rhombohedral ClF₆Na [R3̄] | LDA (remark: doubtful: it relaxed to a cell whose proportions differ from the given one's by over 8%) | electron band mass 2.07 m0
trigonal BaClLuO₆ [P312] | r2SCAN+D4 | electron band mass 0.61 m0
rhombohedral magnesium zinc selenide Mg₄ZnSe₅ [R3m] | TASK | electron band mass 0.26 m0
Cu2ZnCl4 [P-42m] | PBEsol | electron band mass 0.32 m0
trigonal scandium indium gallium nitride Sc₂In₃Ga₃N₈ [P3m1] | r²SCAN | electron band mass 0.20 m0
rhombohedral AsB₅P₃Sb [R3m] | MS1 | electron band mass 0.34 m0
Ag2HgGeS2Se2 [Fmm2] | HSE06 | electron band mass 0.11 m0
monoclinic KLaO₄RbY [P2/m] | SCAN | electron band mass 0.67 m0
orthorhombic indium hafnium fluoride InHfF₅ [Imm2] | r2SCAN+SOC | electron band mass 0.76 m0
MoW3S12 [P4] | r2SCAN+D3(BJ) | electron band mass 0.41 m0
triclinic F₂O₂Pd [P1̄] | LDA+U | electron band mass 1.92 m0
CaMg2P2O8 [P-3] | r²SCAN | electron band mass 0.51 m0
tetragonal Br₂Cs₂ORb₂ [I4/mmm] | r²SCAN | electron band mass 0.43 m0
orthorhombic As₂Ga₅PSb₂ [Imm2] | HSE06 | electron band mass 0.06 m0
monoclinic BrCl₃CsNa₂Rb [Cm] | PBEsol+D3(BJ) | electron band mass 0.40 m0
tetragonal Cl₄Cs₂I₂Te [I4/m] | LAK | electron band mass 0.40 m0
orthorhombic GeMgS₄Zn₂ [Pmm2] | PBEsol | electron band mass 0.41 m0
hexagonal Al₃AsP₂ [P6₃mc] | HSE06 | electron band mass 0.33 m0
K2PbSnP2 [P3m1] | LDA (remark: doubtful) | electron band mass 0.12 m0
PbCaS2 [R-3m] | r²SCAN | electron band mass 0.30 m0
orthorhombic GeHfO₈Sn₂ [Pmmm] | r2SCAN-L | electron band mass 0.27 m0
RbGaSbH [P3m1] | r2SCAN+D3(BJ) | electron band mass 0.08 m0
ZnCdSn2Sb4 [I-4] | HSE06 (remark: doubtful: the gap is so narrow that the bands may be inverted) | electron band mass 0.02 m0
tetragonal Al₄As₂PSb [I4̄] | TM | electron band mass 0.28 m0